At the DFT (r2SCAN) level, AlBa2Cu in No. 38 shows an ε_1 at 633 nm of -0.26 and an ε″(633 nm) of 16.